DFT results

At the r²SCAN level, an oxygen monovacancy in rhombohedral perovskite lanthanum aluminum oxide (charge 0, atom: O with 2 Al at 1.90 to 1.92 Å and 4 La at 2.55 to 2.80 Å, 2.7 Å from the defect) (remark: the vacancy's electrons may be shared out unevenly) shows an O Bader charge q (ground state) of -1.57 e and a defect-induced change in the Bader charge on oxygen of -0.02 e. According to r²SCAN, an In atom (bonded to 5 O; 2.84 Å from the defect) at an O vacancy holding one H (charge +1; as H on metal; the missing O was bonded to 1 In and 2 Zn; nearest metals Zn at 1.8 Å, Zn at 1.9 Å, In at 2.8 Å, Zn at 2.8 Å and Zn at 3.3 Å) in amorphous In-Ga-Zn-O (In:Ga:Zn = 1:1:2) (remark: such values missed their lab check, which had only other elements; a learned potential made the glass) has an indium-115 quadrupolar coupling C_Q of -455 MHz and an asymmetry parameter η of the electric field gradient tensor of 0.56. According to PBEsol ΔSCF on r2SCAN+rVV10 geometries, the dimerized (100) surface of Si0.5Ge0.5 with (2×1) periodicity and one hydrogen atom adsorbed on each dimer atom (remark: one random arrangement of the alloy) has a Si 2p3/2 core-electron binding energy (CEBE) in the slab interior at ~4 Å depth, referred to vacuum and anchored to one measured line of 104.08 eV. According to ωB97X-D3(BJ), the transition state for formation of Nb(SiH3)(CH3)3Cl and HCl from Nb(CH3)3Cl2 and SiH4 by homogeneous vapor-phase silylation (singlet path) has a bond-forming H···Cl distance of 1.32 Å and a MBO(H···Cl) for the bond being formed of 0.81. According to harmonic transition-state theory on rev-vdW-DF2, the elementary step ZnCl2* → ZnCl* + Cl* on Zn-covered Rh(111) with 11.9 preadsorbed Zn atoms per nm² (1.01 nm² cell) (remark: this method missed its lab check on clean surfaces' barriers; the surface itself rearranges; an adsorbed state may be short-lived) has a log10(k1/s⁻¹), forward step, T = 200 °C of 12.2, a log10(k1/s⁻¹), forward step, T = 300 °C of 12.2 and a log10(k1/s⁻¹), forward step, T = 400 °C of 12.2. At the CCSD(T)//ωB97X-D3(BJ) level, dissociative electron attachment to gas-phase Si(O)HBr yielding Si(O)H⁻ + Br (remark: not checked against measurements) shows a thermochemical threshold at 0 K of 1.70 eV. At the r2SCAN on r2SCAN+rVV10 geometries level, a polar o-phase (Pca21) Hf0.5Zr0.5O2 (111) film with 5 layers of metal ions and vacuum on both sides (polar axis c, Hf and Zr in alternate planes, at -3% biaxial strain, bare, faces named by its polarization as cut) (remark: not checked against measurements) shows a ΔE_bulk of the parent crystal at the same strain vs. the strain-free m-phase (P21/c) of 148.9 meV per cation. According to r²SCAN, the asymmetric 44.4° grain boundary (1 -11 5)/(-1 -1 1) (Σ21) in CsCl-type IrAl has a largest interstitial site radius, center to nearest nucleus of 2.22 Å. According to r2SCAN+rVV10, a substrate-free HfO2 film 8 cation layers thick, cut parallel to the (111) plane of the non-polar Pbcn crystal (indexed on a 4.9 × 5.7 × 5.2 Å cell, bare) (remark: the same calculation in HSE06 missed its lab check; the k-mesh can miss a band edge) has an IP (bulk VBM, average of both sides) of 7.89 eV. At the PBEsol ΔSCF on r2SCAN+rVV10 geometries level, an S atom (in Cl2HHfS; bonded to H and Hf; accepting an H bond from O) of the adsorbed product of the step O-HfCl3* + H2S → O-HfCl2(SH)* + HCl (earlier: HfCl4 binds at O-H and loses Cl as HCl) on α-cristobalite SiO2(101) with 4.9 single silanols per nm² (coverage 0.61 per nm²) (remark: its lab check passed, but had no case like this; the product may have lower forms) shows a binding energy Eb of the sulfur 2p3/2 level with respect to the vacuum level of the surface without adsorbates (calibrated to one measured line) of 167.99 eV. According to r2SCAN+rVV10, the polar Pca2₁ phase of ZrO2 with 3.12 cat.% Zn and compensating vacancies on 1.56% of O sites (stress-free, one quasi-random Zr31ZnO63 cell, lowest unconstrained path found for polarization reversal in 32 formula units) (remark: not checked against measurements) has a transition-state energy for polarization switching, relative to the initial polar state of 24.8 meV per formula unit. At the r²SCAN level, Ag substituting for Cu at the (101)[010] symmetric tilt grain boundary in θ-CuAl2 (one solute atom per 0.92 nm²) (remark: not checked against measurements; a lower structure of the clean boundary exists) shows a segregation energy at the most stable site, relative to a substitutional site in bulk CuAl2 (negative = favorable segregation) of -0.23 eV. At the B2GP-PLYP-D3(BJ)//ωB97X-D3(BJ) level, gaseous W(NH2)2 (name: diamidotungsten) (remark: not checked against measurements) shows a vertical photodetachment energy of the anion of 0.79 eV. According to r²SCAN, a Ga atom (bonded to 5 O at 1.79 to 2.34 Å) in amorphous In-Ga-Zn-O (In:Ga:Zn = 1:2:1) (defect-free, quenched sample 2) (remark: such values missed their lab check; a learned potential made the glass) has a ⁷¹Ga C_Q of -29.6 MHz and an asymmetry parameter η of the electric field gradient tensor of 0.47. According to r²SCAN, lanthanum(III) oxide (P-3m1, No. 164) (A-type structure, in tension along [0001], other stresses relaxed) has a strain energy at 1% tensile strain of 0.5 meV atom⁻¹, a strain energy at 2.5% tensile strain of 2.9 meV atom⁻¹, a strain energy at 5% tensile strain of 11.8 meV atom⁻¹, a strain energy at 7.5% tensile strain of 26.3 meV atom⁻¹, a strain energy at 10% tensile strain of 46.2 meV atom⁻¹ and a strain energy at 12.5% tensile strain of 70.2 meV atom⁻¹. At the DD-PBE0 on HSE06 geometries level, carbon substituting for silicon neighboring oxygen substituting for nitrogen in beta-trisilicon tetranitride (charge 0, spin 1/2, on the N site with 3 Si at a mean 1.73 Å, about Cs symmetry, nucleus: C with 3 N at 1.44 to 1.46 Å, part of the defect and with the most spin) shows a ¹³C Fermi contact term a of 202 MHz, a dipolar ¹³C hyperfine coupling constant T (A∥ = a_iso + 2T) of 74.6 MHz and a site spin magnetisation (Voronoi-cell integration) of 0.644 electrons.